Within HSE06@PBE, zinc-blende cadmium selenide(110) surface in F-43m, cubic (slab thickness = 8.8 Å) is found to have a computed bandgap of 2.1 eV. Measurements on bulk CdSe (zincblende, F-43m) find a band gap of 1.7 eV (300 K).
Within PBE, Si2CGe(100) surface in Pmn2_1, orthorhombic (slab thickness = 8.6 Å) is found to have a computed bandgap of 0.4 eV.